β-Si₃N₄, H dopant on a N site (H_N), +2 charged defects on the threefold-axis N site (2c), 1×10^20 per cm³, phonon scattering by free carriers not included / r2SCAN + T-matrix and Boltzmann transport (remark: this method missed its lab check on dopants that give free carriers; the defect's scattering is probably a little low; this method makes the pure crystal's conductivity far too high; rough, as a distortion around the defect is nearly unstable) / κ_lat perpendicular to c at 300 K 74.8 W m⁻¹ K⁻¹ / lattice thermal conductivity along the c axis at 300 K 151 W m⁻¹ K⁻¹
AlN, H dopant on a N site (H_N), charge state +2, free-carrier scattering neglected, defect concentration 1 × 10²⁰ cm⁻³ / r2SCAN + T-matrix and Boltzmann transport (remark: this method missed its lab check on dopants that give free carriers; the defect's scattering is probably a little low) / κ_lat perpendicular to c at 300 K 170 W m⁻¹ K⁻¹ / lattice thermal conductivity along the c axis at 300 K 154 W m⁻¹ K⁻¹
4H-CSi, manganese-for-carbon substitution, 4H host, Mn shifted off the k-type C site on relaxation, akin to an interstitial next to a vacancy, q = +2 with 3 unpaired e⁻, scattering by free electrons and holes ignored, orientation-averaged / PBEsol (partly with r2SCAN force constants) + T-matrix and Boltzmann transport (remark: the same calculation in r2SCAN missed its lab check on dopants that give free carriers; the defect's scattering is probably a little low; leaves out scattering by the defect's spin or reorientation; from a small supercell, whose images affect the defect strongly) / lattice thermal conductivity at 300 K for a defect concentration of 1 × 10¹⁷ cm⁻³ 422 W m⁻¹ K⁻¹ / phononic thermal conductivity at 300 K with 1 × 10¹⁸ defects per cubic centimeter 397 W m⁻¹ K⁻¹ / κ_lat(300 K) at a defect concentration of 1×10¹⁹ cm⁻³ 287 W m⁻¹ K⁻¹ / lattice thermal conductivity at 300 K for a defect concentration of 1 × 10²⁰ cm⁻³ 127 W m⁻¹ K⁻¹
α-Al₂O₃, Sb dopant on an Al site (Sb_Al), q = +2, defect density 1×10²⁰ cm⁻³, without phonon-carrier scattering, orientational average / HSE06 (partly with r2SCAN force constants) + T-matrix and Boltzmann transport (remark: the same calculation in r2SCAN missed its lab check on dopants that give free carriers; the defect's scattering is probably a little low) / κL (300 K, defect IFC perturbation only) 33.9 W m⁻¹ K⁻¹
C (Fd3̄m), substitutional Cl atom (Cl_C), defect charge +1, carrier-phonon scattering not included / HSE06 (partly with r2SCAN force constants) + T-matrix and Boltzmann transport (remark: the same calculation in r2SCAN missed its lab check on dopants that give free carriers; from a small supercell, whose images affect the defect strongly) / lattice thermal conductivity at 300 K for a defect concentration of 1 × 10¹⁷ cm⁻³ 2580 W m⁻¹ K⁻¹ / phononic thermal conductivity at 300 K with 1 × 10¹⁸ defects per cubic centimeter 2340 W m⁻¹ K⁻¹ / κ_lat(300 K) at a defect concentration of 1×10¹⁹ cm⁻³ 1440 W m⁻¹ K⁻¹ / lattice thermal conductivity at 300 K for a defect concentration of 1 × 10²⁰ cm⁻³ 528 W m⁻¹ K⁻¹
ZnO, Sn dopant on a Zn site (Sn_Zn), charge state +2, free-carrier scattering neglected, directionally averaged / PBEsol (partly with r2SCAN force constants) + T-matrix and Boltzmann transport (remark: the same calculation in r2SCAN missed its lab check on dopants that give free carriers; the defect's scattering is probably a little low; the change in the bonds probably reaches beyond the atoms calculated) / lattice thermal conductivity at 300 K for a defect concentration of 1 × 10¹⁷ cm⁻³ 46.4 W m⁻¹ K⁻¹ / phononic thermal conductivity at 300 K with 1 × 10¹⁸ defects per cubic centimeter 46.1 W m⁻¹ K⁻¹ / κ_lat(300 K) at a defect concentration of 1×10¹⁹ cm⁻³ 43.6 W m⁻¹ K⁻¹ / lattice thermal conductivity at 300 K for a defect concentration of 1 × 10²⁰ cm⁻³ 32.2 W m⁻¹ K⁻¹ / lattice thermal conductivity at 300 K for a defect concentration of 1 × 10²¹ cm⁻³ 13.9 W m⁻¹ K⁻¹
Ge, Au interstitial (Auᵢ), defect charge +1, carrier-phonon scattering not included / PBEsol (partly with r2SCAN force constants) + T-matrix and Boltzmann transport (remark: the same calculation in r2SCAN missed its lab check on dopants that give free carriers; the host's gap nearly or wholly closes in this functional; rough, as an atom is too loosely held to be harmonic; sensitive to a small gap between the defect's levels) / lattice thermal conductivity at 300 K for a defect concentration of 1 × 10¹⁷ cm⁻³ 49.7 W m⁻¹ K⁻¹ / phononic thermal conductivity at 300 K with 1 × 10¹⁸ defects per cubic centimeter 47.9 W m⁻¹ K⁻¹ / κ_lat(300 K) at a defect concentration of 1×10¹⁹ cm⁻³ 39.4 W m⁻¹ K⁻¹ / lattice thermal conductivity at 300 K for a defect concentration of 1 × 10²⁰ cm⁻³ 21.6 W m⁻¹ K⁻¹
GaAs, Cu interstitial (Cuᵢ), charge state +1, free-carrier scattering neglected, defect concentration 1 × 10²⁰ cm⁻³ / PBEsol (partly with r2SCAN force constants) + T-matrix and Boltzmann transport (remark: the same calculation in r2SCAN missed its lab check on dopants that give free carriers; the defect's scattering is probably a little low; rough, as an atom is too loosely held to be harmonic; rough, as it relaxed to another structure than r2SCAN's; that move may be an artifact of one k-point) / κL (300 K, boundary MFP 20 nm) 4.76 W m⁻¹ K⁻¹ / κL (300 K, boundary MFP 100 nm) 8.56 W m⁻¹ K⁻¹ / κL (300 K, boundary MFP 1000 nm) 13.1 W m⁻¹ K⁻¹